[r2SCAN] ScNb5C3 [C2/m]: resistivity times mean free path along worst axis = 36.0 ×10⁻¹⁶ Ω m²
[r²SCAN+U] Ag₂Cu₂AsO₆ [C2/m, #12]: resistivity times mean free path along worst axis = 234 ×10⁻¹⁶ Ω m²
[r2SCAN] Ni₂PdCu [P4/mmm, #123]: resistivity times mean free path along worst axis = 7.23 ×10⁻¹⁶ Ω m², spin polarisation of current = 29 %
[r2SCAN] Au₅Sb [P6̄2m, #189]: resistivity times mean free path along worst axis = 15.3 ×10⁻¹⁶ Ω m²